Computed values

According to r²SCAN, cubic ScPdSn (F-43m) (in the unit cell of ThPdSn) has a mean distance to the nearest neighbour of 2.935 Å and a mean distance from the Sc site to its 4 nearest neighbours of 2.935 Å.
At the optB88-vdW level, trigonal hafnium ditelluride (P-3m1) shows a theoretical band gap of 0.00 eV.
According to r²SCAN, tetragonal LaRhSi₃ (I4mm) has a density of states within about 0.2 eV of the Fermi level of 0.340 states/eV per atom.
According to PBE, monoclinic AuSbS₂ (C2/m) has a lattice constant a of 7.014 Å, a lattice constant b of 3.861 Å, a lattice constant c of 7.346 Å, a density of 7.227 g/cm³, a mean distance to the nearest neighbour of 2.629 Å and a β of the conventional cell of 117.8 °.